Calculated properties

[optB88-vdW] NbSe2 (space group R3m), under 8 GPa: electronic density of states near the Fermi level (within about 0.2 eV) = 0.861 states/eV per atom, mean Fermi speed = 2.635 10⁵ m/s
[DFT-LDA] ZrTe2 (space group P-3m1): electronic density of states near the Fermi level (within about 0.2 eV) = 0.343 states/eV per atom, mean Fermi speed = 5.320 10⁵ m/s
[GGA-PBE] TiPd5 (space group F-43m): electronic density of states near the Fermi level (within about 0.2 eV) = 0.783 states/eV per atom
[DFT-LDA] AgSn (space group P6_3/mmc): electronic density of states near the Fermi level (within about 0.2 eV) = 0.372 states/eV per atom
[GGA-PBEsol] rock-salt TiN (space group Fm-3m): electronic density of states near the Fermi level (within about 0.2 eV) = 0.403 states/eV per atom, mean Fermi speed = 7.337 10⁵ m/s, G_VRH = 199.1 GPa, Hill-averaged Young's modulus = 490.1 GPa, elastic stiffness c11 = 645.1 GPa, elastic stiffness c12 = 132.3 GPa [experimental value: shear modulus 176.2 GPa, Young's modulus 350 GPa, C11 631 GPa (cubic), C12 165 GPa (cubic)]
[GGA-PBE] LiBa6Sc (space group P-6m2): electronic density of states near the Fermi level (within about 0.2 eV) = 2.000 states/eV per atom
[r²SCAN] Co2PtNi2 (space group R3m), under biaxial strain of +2.4% in the (0001) plane: electronic density of states near the Fermi level (within about 0.2 eV) = 1.096 states/eV per atom, spin polarisation near the Fermi level = -74.47 %, max. atomic spin moment ms = 2.007 μ_B
[GGA-PBE] Ag2SeP (space group R-3m), under 5 GPa: electronic density of states near the Fermi level (within about 0.2 eV) = 0.475 states/eV per atom, mean Fermi speed = 7.019 10⁵ m/s
[DFT-LDA] SnGe (space group R-3m), +1% biaxial strain in the (0001) plane: electronic density of states near the Fermi level (within about 0.2 eV) = 0.143 states/eV per atom, E(ε) − E(0) = 1.908 meV atom⁻¹, ⟨σ∥⟩ (tension positive) = 1.058 GPa
[r²SCAN] Te (space group Pmma): electronic density of states near the Fermi level (within about 0.2 eV) = 0.529 states/eV per atom, E − E(C2/m) = 6.72 meV atom⁻¹
[RPBE] AuNiBi2 (space group P-3m1): electronic density of states near the Fermi level (within about 0.2 eV) = 0.476 states/eV per atom, mean Fermi speed = 6.111 10⁵ m/s
[GGA-PBE] Sn3C2Ge (space group I-4m2), [110] axis strained uniaxially by +1.5% (remark: doubtful): electronic density of states near the Fermi level (within about 0.2 eV) = 0.107 states/eV per atom
[r²SCAN] MnFeCo3Ni3 (space group R-3m), under biaxial strain of +0.8% in the (0001) plane: electronic density of states near the Fermi level (within about 0.2 eV) = 0.662 states/eV per atom, spin polarisation near the Fermi level = -58.43 %, max. atomic spin moment ms = 3.375 μ_B
[r²SCAN] dhcp Al (space group P6_3/mmc): electronic density of states near the Fermi level (within about 0.2 eV) = 0.364 states/eV per atom, mean Fermi speed = 13.57 10⁵ m/s
[RPBE] V2O5 (space group I4/mmm): electronic density of states near the Fermi level (within about 0.2 eV) = 0.312 states/eV per atom
[GGA-PBE] Ti2SSe3, free-standing 2D crystal (remark: doubtful): electronic density of states near the Fermi level (within about 0.2 eV) = 0.198 states/eV per atom
[GGA-PBEsol] CrFeN2 (space group P-4m2): electronic density of states near the Fermi level (within about 0.2 eV) = 0.823 states/eV per atom, mean Fermi speed = 1.898 10⁵ m/s, spin polarisation near the Fermi level = 0.94 %, max. atomic spin moment ms = 0.844 μ_B
[r²SCAN] Cs4Ge3S3 (space group Fmm2), under 0.5 GPa: electronic density of states near the Fermi level (within about 0.2 eV) = 0.262 states/eV per atom
[GGA-PBE] ZrVC2 (space group C2/m), [100] axis strained by +1.6%, remaining dimensions unchanged: electronic density of states near the Fermi level (within about 0.2 eV) = 0.458 states/eV per atom, E(ε) − E(0) = 3.689 meV atom⁻¹, applied uniaxial stress (σ > 0 for tension) = 6.813 GPa
[revPBE] NbWS2Se2, sheet, +3% biaxial strain in its plane: electronic density of states near the Fermi level (within about 0.2 eV) = 0.482 states/eV per atom, E(ε) − E(0) = 23.66 meV atom⁻¹, mean in-plane stress (σxx + σyy)/2 (negative in compression) = 3.687 N/m
[WC] SrLuAl4Ge4 (space group P2/m): electronic density of states near the Fermi level (within about 0.2 eV) = 0.209 states/eV per atom
[DFT-LDA] FeNbSe4 (space group P2/m), under 3 GPa: electronic density of states near the Fermi level (within about 0.2 eV) = 0.584 states/eV per atom, spin polarisation near the Fermi level = -42.55 %, max. atomic spin moment ms = 0.870 μ_B
[r²SCAN] Ti3HfCP3 (space group R3m): electronic density of states near the Fermi level (within about 0.2 eV) = 0.466 states/eV per atom
[r²SCAN] Ti2CGe (space group P6_3/mmc), cell parameters taken from Ti2CSn: electronic density of states near the Fermi level (within about 0.2 eV) = 0.474 states/eV per atom